| Crystal | System | Method | Remark | Barrier height from the separately adsorbed reactants [eV] |
|---|---|---|---|---|
| the reaction RuCl2(CO)3* + Zn* → RuCl(CO)3* + ZnCl* on Ru(0001) | - | RPBE//rev-vdW-DF2 | only an estimate, as no saddle converged | 0.43 |
| MoO₂Cl₂(a) + AlH₃(a) → AlH₃Cl(a) + MoO₂Cl(a) on a Mo(110) surface | - | r2SCAN+rVV10//rev-vdW-DF2 | the same calculation in rev-vdW-DF2 missed its lab check; only an estimate, as no saddle converged | 1.69 |
| the reaction CH2CHC* + O* → CHCHC* + OH* on Co(0001) | - | optB88-vdW//rev-vdW-DF2 | the same calculation in rev-vdW-DF2 missed its lab check | 1.24 |
| reaction Ru(acac)3* + H* → Ru(acac)2* + Hacac* on Al-terminated RuAl(100) | Hacac: acetylacetone (enol), acac: acetylacetonate | RPBE//rev-vdW-DF2 | the path may rise further; only an estimate, as no saddle converged | 0.23 |
| elementary step TiCl₄* + AlCl₂* → AlCl₃* + TiCl₃* on Al-terminated Al₃Ti(110) | - | rev-vdW-DF2 | this method missed its lab check | 0.38 |
| reaction Si₃H₈* + F* → SiH₃SiH₂SiH₂* + HF* on Si-terminated NbSi₂(101̄2) | - | r2SCAN+rVV10//rev-vdW-DF2 | the same calculation in rev-vdW-DF2 missed its lab check; a lower path, on which other bonds change too, may exist; only an estimate, as no saddle converged | 1.84 |
| CCHCHCHC* + O* → CCHCHCC* + OH* step on the (211) surface of Rh | - | r2SCAN+rVV10//rev-vdW-DF2 | the same calculation in rev-vdW-DF2 missed its lab check; the slab's lower magnetic state isn't used | 1.56 |
| acac* + N₂H₄* → Hacac* + NH₂NH* on Ni(111) | Hacac: acetylacetone (enol), acac: acetylacetonate | r2SCAN+rVV10//rev-vdW-DF2 | the same calculation in rev-vdW-DF2 missed its lab check | 0.59 |
| the reaction Ni(CH3CH(CH2)CH3)(tmeda)Cl* + H* → Ni(tmeda)Cl* + CH3CH(CH3)CH3* on Al/Ni-terminated NiAl(110) | tmeda: tetramethylethylenediamine | RPBE//rev-vdW-DF2 | further bonds break past the saddle | 0.91 |
| CH₂CNCH* + O* → CH₂CNC* + OH* step on the (111) surface of Ir | - | rev-vdW-DF2 | this method missed its lab check | 1.44 |
| adsorbed SiH₄ + adsorbed F → adsorbed SiH₃ + adsorbed HF on Si-terminated tetragonal WSi₂(112) | - | rev-vdW-DF2 | this method missed its lab check | 1.96 |
| reaction H2* + O* → OH* + H* on Si-terminated hexagonal MoSi2(10-11) | - | r2SCAN+rVV10//rev-vdW-DF2 | the same calculation in rev-vdW-DF2 missed its lab check | 0.71 |
| surface step MoCl₅* + Si* ⟶ MoCl₄* + SiCl* on Mo₅Si₃(110) terminated by Si | - | RPBE//rev-vdW-DF2 | further bonds break past the saddle | 1.04 |
| reaction NH* + O* → OH* + N* on Ni/Si-terminated NiSi(010) (axes b < a < c) | - | r2SCAN+rVV10//rev-vdW-DF2 | the same calculation in rev-vdW-DF2 missed its lab check | 1.70 |
| reaction 2 NH* → NH2* + N* on N/Ti-terminated TiN(100) | - | optB88-vdW//rev-vdW-DF2 | the same calculation in rev-vdW-DF2 missed its lab check | 1.26 |
| CH₃N(CH₂)CH₂C(CH₂)O* + O* → CH₂N(CH₂)CH₂C(CH₂)O* + OH* step on the (111) surface of Cu | - | RPBE//rev-vdW-DF2 | - | 0.42 |